Calculated properties

Formula, Space group, System, Functional, Remark, Result
BaSc2HfO6, P4/mmm, -, DFT-PBEsol, -, E_form -2.98 eV per atom
sodium iron rhodium fluoride (NaFeRhF6), "P4_2nm, tetragonal", -, PBE+U, -, volume per atom 13.2 Å³ per atom
magnesium zinc tin oxide (MgZnSn2O6), "Cm, monoclinic", -, MACE-MPA-0+D3(BJ) (machine-learned potential), -, volume per atom 12.1 Å³ per atom
Bi-IV, Cmce, "+1.6% biaxial strain in the (001) plane, other dimensions held", DFT-PBEsol, -, density of states N(E) averaged over approximately E_F ± 0.2 eV 0.535 states/eV per atom; elastic strain energy 4.953 meV/atom; mean in-plane stress σ_∥ (positive = tensile) 1.638 GPa
CuC5N3H4S, "P2_1, monoclinic", -1% biaxial strain in the (001) plane, r2SCAN+D3(BJ), doubtful, hole effective mass (harmonic mean over directions) 1.471 m_0
Nb5Sn3 intermetallic, "I4/mcm, tetragonal", -, PET-OMAD-S (machine-learned potential), without LO-TO splitting, top zone-centre optical mode 285 1/cm
sodium cobalt vanadium oxide (Na7Co3V2O12), "C2, monoclinic", -, DFT-r2SCAN, -, maximum local spin moment 2.650 μB
SnGeO4, Cmmm, +5.4% shear strain between [001] and [010], HSE06@PBE, -, calculated minimum direct band gap 2.748 eV